BPTa2 in P63/mmc by r2SCAN+SOC -> density of states within about 0.2 eV of the Fermi energy 0.199 states/eV per atom
AuHfIn in P-6m2, (11-20) slab, 9.3 Å film by HSE (remark: doubtful) -> density of states within about 0.2 eV of the Fermi energy 0.451 states/eV per atom
RhSi2Y2 in C2/m, (010) slab, 8.3 Å film by HSE -> density of states within about 0.2 eV of the Fermi energy 0.493 states/eV per atom
Cu2Zn3 in Fdd2, (100) slab, 8.7 Å film by GGA-PBEsol -> density of states within about 0.2 eV of the Fermi energy 0.312 states/eV per atom
InPtSr in P213, (001) slab, 3.5 Å film by GGA-PBEsol -> density of states within about 0.2 eV of the Fermi energy 0.911 states/eV per atom
CaCuSn in P-62m, (10-10) slab, 6.4 Å film by optB88-vdW -> density of states within about 0.2 eV of the Fermi energy 0.629 states/eV per atom
AgAuCaIn in F-43m, (110) slab, 4.9 Å film by SG4 -> density of states within about 0.2 eV of the Fermi energy 0.558 states/eV per atom
NbPtS2Se2 in Pm, sheet, 1 layer by GGA-PBEsol -> density of states within about 0.2 eV of the Fermi energy 0.588 states/eV per atom
Au2LaZn2 in I4/mmm, (100) slab, 4.1 Å film by r²SCAN (remark: doubtful) -> density of states within about 0.2 eV of the Fermi energy 0.714 states/eV per atom
TaAs in P63/mmc by DFT-LDA -> density of states within about 0.2 eV of the Fermi energy 0.337 states/eV per atom, average Fermi velocity 3.681 10⁵ m/s
CaCuLaNi in Amm2, (110) slab, 4.3 Å film by GGA-PBEsol -> density of states within about 0.2 eV of the Fermi energy 1.016 states/eV per atom
CuIr8 in I4/mmm by LDA (VWN) -> density of states within about 0.2 eV of the Fermi energy 1.133 states/eV per atom
AuCoSn4, (10-10) film, about 8 Å thick ({211} on the underlying cubic axes), with Sb for the outermost Sn by optB86b-vdW (remark: doubtful: a label or description may not fit the structure that was computed) -> density of states within about 0.2 eV of the Fermi energy 0.557 states/eV per atom
In3Se in R-3m, (10-10) slab, 6.8 Å film by HSE -> density of states within about 0.2 eV of the Fermi energy 0.272 states/eV per atom
IrTi4Zr in C2/m, (100) slab, 12.1 Å film by BEEF-vdW -> density of states within about 0.2 eV of the Fermi energy 1.302 states/eV per atom
Ge7Nb10 in P-31m, (11-20) slab, 7.8 Å film by r2SCAN+rVV10 -> density of states within about 0.2 eV of the Fermi energy 0.550 states/eV per atom